DFT results

Compound; Space group; Functional; Elastic Debye temperature θD [K]
stannite Cu2CdSiTe4; I-42m; PBEsol; 218.1
KTaSe2; P63/mmc; SG4; 289.9